Simulation summary

| compound | symmetry | method | result |
|---|---|---|---|
| Y$_{5}$Rh$_{2}$O$_{12}$ | C2/m | r2SCAN meta-GGA | distance from yttrium to the closest atom in its first coordination shell 2.291 Å; longest Y–neighbour distance in the first coordination sphere 2.393 Å |
| Cd$_{2}$PtO$_{4}$ | Cmmm | r2SCAN meta-GGA | cell volume per atom 14.2 Å^3/atom |